Crystal & Symmetry & System & Functional & Remark & Result & experimental value \\
\hline
CuVN2 & R-3m & - & BLYP & - & atomic volume 10 Å³/atom & - \\
RbPtO6Cl & P312 & - & PBEsol & - & elastic constant C$_{33}$ 64.45 GPa; elastic constant C$_{44}$ 13.46 GPa; Voigt-Reuss-Hill Poisson ratio ν$_{VRH}$ 0.301; polycrystalline longitudinal elastic wave velocity v$_l$ 4.491 km/s; transverse elastic wave velocity in the polycrystal 2.394 km/s; Θ$_D$ (elastic) 326.2 K & - \\
Ba2Ag2SeTeCl2 & P4mm & - & SCAN & - & m$_e$* 0.28 m_0 & - \\
CoPtCu & P4/nmm & - & r2SCAN & - & ΔH$_f$ -0.1 eV/atom & - \\
Mg$_3$Mn$_3$Se$_4$Te$_2$ & P3m1 & - & HSE06 & not the ground state & lowest optical phonon frequency at Γ (imaginary shown as negative) 24.09 cm⁻¹ & - \\
GeS$_2$ & I$\bar{4}$2d & biaxially strained by +1.5% in the (001) plane & HSE06 & - & theoretical min. direct gap 3.877 eV; strain energy 0.686 meV atom⁻¹; average of the two in-plane principal stresses (tension taken as positive) 0.298 GPa & - \\
half-Heusler LiZnAs & F-43m & at 6 GPa & r2SCAN & - & a 5.745 Å; ρ$_{calc}$ 5.159 g/cm3; nearest-neighbor distance averaged over all atoms 2.488 Å; shortest Li–neighbor distance in the first coordination shell 2.488 Å; d$_{max}$ from Li to its first coordination shell 2.488 Å; volume strain ε$_V$ -7.961 % & LiZnAs (antifluorite type, F-43m) at ambient pressure: a = 5.92 Å; LiZnAs (zincblende, F-43m) at ambient pressure: density 4.58 g/cm³ \\
HfAgGa2 & P4/mmm & - & PBEsol & - & ΔH$_f$ -0.4 eV/atom & - \\